Task: estimate the a learned potential, on slabs that it relaxed and DFT didn't result for BaHf₆N₁₈Rb₂Sc₉ [P3̄1m].
Answer: mean surface energy of the equilibrium shape, from slabs that a learned potential relaxed and DFT didn't 0.66 J/m², share of the equilibrium shape on its main form of face, from slabs that a learned potential relaxed and DFT didn't 66 %, flatness of the equilibrium shape, from slabs that a learned potential relaxed and DFT didn't 4.55, elongation of the equilibrium shape, from slabs that a learned potential relaxed and DFT didn't 1 and sphericity of the equilibrium shape, from slabs that a learned potential relaxed and DFT didn't 0.60

Task: estimate the a learned potential, on slabs that it relaxed and DFT didn't result for Ru2O5 [P42/mnm].
Answer: mean surface energy of the equilibrium shape, from slabs that a learned potential relaxed and DFT didn't 0.74 J/m², share of the equilibrium shape on its main form of face, from slabs that a learned potential relaxed and DFT didn't 69 %, flatness of the equilibrium shape, from slabs that a learned potential relaxed and DFT didn't 1, elongation of the equilibrium shape, from slabs that a learned potential relaxed and DFT didn't 2.11 and sphericity of the equilibrium shape, from slabs that a learned potential relaxed and DFT didn't 0.83

Q: What does a learned potential, on slabs that it relaxed and DFT didn't give for BaMg₄Te₅ [P2₁3]?
A: The mean surface energy of the equilibrium shape, from slabs that a learned potential relaxed and DFT didn't is 0.43 J/m², the share of the equilibrium shape on its main form of face, from slabs that a learned potential relaxed and DFT didn't is 50 %, the flatness of the equilibrium shape, from slabs that a learned potential relaxed and DFT didn't is 1, the elongation of the equilibrium shape, from slabs that a learned potential relaxed and DFT didn't is 1 and the sphericity of the equilibrium shape, from slabs that a learned potential relaxed and DFT didn't is 0.96.

Q: What does a learned potential, on slabs that it relaxed and DFT didn't give for ordered Mg₀.₆₂₅Hg₀.₃₇₅ [P6₃/mcm] (face: (0 0 1))?
A: The mean surface energy of the equilibrium shape, from slabs that a learned potential relaxed and DFT didn't is 0.86 J/m², the share of the equilibrium shape on its main form of face, from slabs that a learned potential relaxed and DFT didn't is 24 %, the flatness of the equilibrium shape, from slabs that a learned potential relaxed and DFT didn't is 1.21, the elongation of the equilibrium shape, from slabs that a learned potential relaxed and DFT didn't is 1, the sphericity of the equilibrium shape, from slabs that a learned potential relaxed and DFT didn't is 0.97 and the share of the equilibrium shape on {001}, from slabs that a learned potential relaxed and DFT didn't is 0.00 %.